Simulation summary

YPd3S4 (Pm-3n) by r²SCAN+rVV10 => net spin moment 0.00 μB/atom
Tb2MgPt2 (P4/mbm) by r²SCAN => bulk modulus B 98 GPa
LaPd2Au4 (I4/mmm) by r²SCAN => modulus of rigidity 35 GPa, Young modulus 97 GPa
RuBe2 (P63/mmc), (0001) slab by RPBE => CO adsorption energy (RPBE) -1.477 eV
clinopyroxene CaZnGe2O6 by HSE => HSE06 conduction-band complexity factor 1, HSE06 electron effective mass along the lightest direction 0.36 m0, HSE06 electron effective mass along the heaviest direction 0.39 m0, smallest HSE06-calculated vertical energy difference between the electron band and the next band near the CB edge 2.39 eV, assured electron complexity factor (HSE06) 1, assured HSE06 electron DOS effective mass 0.36 m0
CaLa7Ta8O8N16 (P1) by HSE => largest local moment 0.43 Bohr magnetons, magnetisation μ0M 0.00 T
Cd8Si8Sb15Se (C2) by HSEsol => net spin moment 0.00 μB/atom
Ag8Cu8Hg8FeGe7S32 (I-4) by r²SCAN => average volume per atom 21.4 Å3/atom
ZrPdZn (P63/mmc), (10-13) slab by r²SCAN => surface energy γ 1.62 J/m2
ZnIn2SnP4 (I-4), (211) slab by r²SCAN+rVV10 => surface energy γ 0.94 J/m2
ScP3O9 (Cc) by DD-r²SCANH => minimum direct energy gap less the fundamental gap with the dielectric-dependent hybrid DD-r²SCANH 0.08 eV
Mg2InSbN4 (Pmn21), Al_i by r²SCAN => partial atomic volume of a single added Al atom 20.9 Å^3, Δμ_tot of the cell upon incorporation of a single Al atom 0.00 Bohr magnetons